Computed values

fluorine transfer to the surface (SiF4* → SiF3* + F*) on tetragonal MoSi2(112) with Si termination and an initial Si adatom density of 7.3 nm⁻², surface cell area 1.24 nm² by RPBE//rev-vdW-DF2 (remark: the search may have missed a lower arrangement of the layer) → apparent activation energy relative to the gas-phase reactant 1.07 eV, ΔETS relative to the clean surface (gas-phase reference for both) -0.16 eV
scission of CO2* into CO* and O* on the (100) face of the δ phase of Ni2Si terminated by Ni (axes b < a < c) by RPBE//rev-vdW-DF2 → apparent activation energy relative to the gas-phase reactant 0.81 eV
the reaction Ru(cymene)(chd)* → Ru(cyclo[CH2CHCHCHCHCH])(cymene)* + H* on Ru(0001) precovered with 5.0 H per nm², 1.59 nm² cell, chd: 1,3-cyclohexadiene, cymene: p-cymene by r2SCAN+rVV10//rev-vdW-DF2 (remark: the same calculation in rev-vdW-DF2 missed its lab check on clean surfaces' barriers; the search may have missed a lower arrangement of the layer; any barrier to entering the layer is left out) → apparent activation energy relative to the gas-phase reactant -1.27 eV
dissociation of SiH3N(C(CH3)(NCH3))(CH3)* into SiH2N(C(CH3)(NCH3))(CH3)* and H* on Co(0001) by rev-vdW-DF2 (remark: this method missed its lab check; it probably has a faster way to split; only an estimate, as no saddle converged; a reactant or product has no intact minimum) → apparent activation energy relative to the gas-phase reactant -0.31 eV
the reaction Al(Cp)* → Al* + (Cp)* on Al-terminated θ-CuAl2(001) precovered with 10.9 Al per nm², 1.46 nm² cell by optB88-vdW//rev-vdW-DF2 (remark: the same calculation in rev-vdW-DF2 missed its lab check on clean surfaces' barriers) → apparent activation energy relative to the gas-phase reactant -1.03 eV
the reaction CH3OH* → CH3* + OH* on Mo(110) precovered with 10.7 F per nm², 1.12 nm² cell by optB88-vdW//rev-vdW-DF2 (remark: the same calculation in rev-vdW-DF2 missed its lab check on clean surfaces' barriers; the layer has a lower arrangement that the search missed; counts from the reactant's rearranged layer; the top may be too high, as its layer is in a higher form than the reactant's; any barrier to entering the layer is left out) → apparent activation energy relative to the gas-phase reactant 0.11 eV
surface reaction HCOOH_ads → COOH_ads + H_ads on Rh(111) with 3.0 × 10¹⁴ cm⁻² of preadsorbed CH2CHCH2, surface cell area 1.01 nm² by r2SCAN+rVV10//rev-vdW-DF2 (remark: the same calculation in rev-vdW-DF2 missed its lab check on clean surfaces' barriers; any barrier to entering the layer is left out; the slab's lower magnetic state isn't used) → apparent activation energy relative to the gas-phase reactant -0.56 eV
reaction Ir(EtCp)(cod)* → Ir(cyclo[C(CHCH3)CHCHCHCH])(cod)* + H* on Ir(111) precovered with 3.7 NH per nm², 1.61 nm² cell, cod: 1,5-cyclooctadiene by r2SCAN+rVV10//rev-vdW-DF2 (remark: the same calculation in rev-vdW-DF2 missed its lab check on clean surfaces' barriers; the search may have missed a lower arrangement of the layer; any barrier to entering the layer is left out) → apparent activation energy relative to the gas-phase reactant -0.55 eV
the reaction RhH(PF3)4* → RhH(PF3)3* + PF3* on Si-terminated MnP-type RhSi(011) (axes b < a < c) precovered with 5.1 I per nm², 1.58 nm² cell by RPBE//rev-vdW-DF2 (remark: the layer rearranges into a higher form than its reference, and a lower one may exist; the search may have missed a lower arrangement of the layer) → apparent activation energy relative to the gas-phase reactant 2.67 eV
reaction EtCpH* → (EtCp)* + H* on Ru/Si-terminated CsCl-type RuSi(110), EtCpH: 1-ethylcyclopentadiene by RPBE//rev-vdW-DF2 → apparent activation energy relative to the gas-phase reactant 1.10 eV
SiBr3I_ads → SiBr2I_ads + Br_ads on silicon-terminated tetragonal WSi2(112) by rev-vdW-DF2 (remark: this method missed its lab check; the barrier may be far too high, as the path may not begin at the reactant's lowest pose; the saddle is mainly another motion than the bond's breaking) → apparent activation energy relative to the gas-phase reactant -0.42 eV
reaction Co(iPr-amd)2* → Co(CH3CH(CH2)NC(CH3)NCH(CH3)CH3)(iPr-amd)* + H* on Al/Co-terminated CoAl(110), iPr-amd: N,N'-diisopropylacetamidinate by optB88-vdW//rev-vdW-DF2 (remark: the same calculation in rev-vdW-DF2 missed its lab check) → apparent activation energy relative to the gas-phase reactant -2.18 eV